Calculated properties

With r²SCAN-D4//ωB97X-D3(BJ), we obtain for the gas-phase dissociative ionization e⁻ + Co(acac)2 → Co(acac)⁺ + acac + 2 e⁻ (acac: acetylacetonato) (remark: not checked against measurements) a reaction threshold energy from thermochemistry at 0 K of 11.13 eV.

Calculations on dissociative electron ionisation of an isolated Si2F6 molecule into SiF3SiF2⁺, atomic fluorine and 2 outgoing electrons (parent molecule: hexafluorodisilane) with ωB97M-V//ωB97X-D3(BJ) (remark: not checked against measurements) yield a reaction threshold energy from thermochemistry at 0 K of 14.94 eV.

Calculations on the gas-phase dissociative ionization e⁻ + RuO4 → RuO3⁺ + O + 2 e⁻ with r²SCAN-D4//ωB97X-D3(BJ) (remark: not checked against measurements; the double hybrid and the other functionals disagree) yield a reaction threshold energy from thermochemistry at 0 K of 15.13 eV.

With ωB97M-V//ωB97X-D3(BJ), we obtain for the gas-phase ion-pair formation e⁻ + MoCp2(OH)2 → MoCp2(OH)⁺ + OH⁻ + e⁻ (remark: not checked against measurements) a reaction threshold energy from thermochemistry at 0 K of 6.79 eV.